Formula; Symmetry; Method; Volume [Å³ per atom]
Cs2MgBr2Cl2; I4/mmm; HSE06; 34.2
HfMn2Al5; I4/mmm; PBEsol; 14.7